Simulation summary

We ran MACE-MPA-0 (machine-learned potential) on a neutral copper-site vacancy in intermetallic PtCu6 in No. 148 (supercell size: 28 atoms, chemical potential limit: Cu-rich) and found that its formation energy is 1.09 eV.
We ran HSE06 on ordered Sn0.75Ge0.25O2 in No. 71 and found that its cell parameter a is 6.224 angstrom, its unit cell dimension b is 6.607 angstrom, its c-axis length is 6.624 angstrom, its mass density is 6.788 g cm⁻³, its mean nearest-neighbor separation is 1.959 angstrom and its shortest nearest-neighbor distance is 1.906 angstrom.
We ran PET-OMat-S (machine-learned potential) on a substitutional iridium impurity at the platinum site (next to 5 Al and 7 Pt) in intermetallic Pt5Al3 in No. 55 (on 1 of 20 sublattice sites) and found that its substitution energy is 0.58 eV.
We ran PBEsol on a (100)-cut slab of intermetallic Pt2ZnGa2 (~14 Å thick, indexed on the ordered crystal's axes) and found that its work function Φ is 4.94 eV.
We ran HSE06 on Si substituting for As in In6N2P3As in Cm (1 in 4) and found that its computed HOMO-LUMO gap is 0.078 eV and its max. atomic spin moment ms is 0.230 Bohr magnetons.
We ran HSE06 on a neutral carbon-site vacancy (site 3 of 8) in TaSiC2 in No. 160 (supercell size: 48 atoms) and found that its density of states within about 0.4 eV of the Fermi energy is 0.220 states/eV per atom.
We ran r2SCAN on the gallium bismuth vanadium oxide GaBiV2O8 in No. 2 (remark: doubtful) and found that its hole effective mass mh* harmonically averaged over directions is 1.659 m_0.
We ran HISS on a (101)-oriented intermetallic Sc3Pt2In surface in No. 123 (6.3 Å slab) (remark: doubtful: it includes the strain energy of another functional's geometry) and found that its surface energy γ is 1.56 J/m2.
We ran r²SCAN+D3(BJ) on a substitutional molybdenum impurity at the tungsten site (6-fold site) in a sheet of WSTe (on 1 of 12 sublattice sites) and found that its electron affinity is 3.78 eV.
We ran HSE06 on a (100) slab of rubidium lithium fluoride RbLi2F3 in No. 71 (7.7 Å slab) and found that its ionization potential is 8.28 eV.
When the titanium palladium nitride Ti2PdN in No. 166 is calculated with PBEsol, the lowest optical-branch frequency at the BZ center (negative for an imaginary mode) is 100.5 1/cm.
We ran PBEsol on a substitutional zinc impurity at the copper site (site 2 of 4) in intermetallic PtCu3 in No. 166 (Zn doping level: 4.17%) and found that its density of states within about 0.4 eV of the Fermi energy is 0.366 states/eV per atom.
When a (010)-cut slab of intermetallic Nb3Ru (thickness ≈ 9 Å, indexed as {110} in the underlying cubic cell, Mo substituted for the outermost Nb) is calculated with HSE06 (remark: doubtful), the density of states within about 0.2 eV of the Fermi energy is 0.762 states/eV per atom.
We ran r2SCAN on a substitutional bismuth impurity at the germanium site in double perovskite MgLa2GeO6 (on 1 of 7 sublattice sites) and found that its total magnetization of the cell is 1 Bohr magnetons and its max. atomic spin moment ms is 0.186 Bohr magnetons.
We ran r²SCAN+rVV10 on a (110)-oriented L21 MnFe2Al surface (4.0 Å slab) (remark: not the ground state) and found that its density of states within about 0.2 eV of the Fermi energy is 0.777 states/eV per atom, its spin polarization P close to the Fermi level is -6.93 % and its max. atomic spin moment ms is 2.873 Bohr magnetons.
When a (001) slab of lead cadmium sulfide Pb2CdS3 in No. 71 (12.1 Å slab) is calculated with r2SCAN, the surface energy γ is 0.34 J/m2.
When a 2D sheet of ordered Hf0.4Zr0.6Se2 in No. 12 (layer count 1) is calculated with r²SCAN+D3(BJ), the formation energy is -1.47 eV atom⁻¹.
When a substitutional carbon impurity at the nitrogen site (site 2 of 3) in Ti8N4O in No. 115 (on 1 of 8 sublattice sites) is calculated with rMS-RPBEl, the density of states within about 0.4 eV of the Fermi energy is 0.571 states/eV per atom.
When a neutral selenium-on-lead antisite (site 4 of 6) in Pb6SnSe4Te3 in No. 8 (42-atom host supercell, chemical potentials taken from the elemental phases) is calculated with AM05 (remark: doubtful: it includes the strain energy of another functional's geometry), the formation energy is 2.18 eV.
We ran PBEsol on intermetallic Cu2Au3Sn in No. 1 and found that its computed band gap is 0.00 eV.
We ran LDA on a (110) slab of scandium hafnium phosphide ScHfP2 in No. 141 (7.4 Å slab) and found that its computed band gap is 0.00 eV.
When In2GaP2As in Cm is calculated with r2SCAN, the hole effective mass mh* harmonically averaged over directions is 0.148 m_0.
When the (11-20) surface of LuCuZnAs2 in P3m1 (8.1 Å film) is calculated with PBEsol, the ionization potential is 4.14 eV.
When Ag2Au3In in C2 is calculated with OFR2 (remark: doubtful: it includes the strain energy of another functional's geometry), the excess enthalpy over a mechanical mixture of R32 Ag5In and R32 Au5In is -44.76 meV/atom.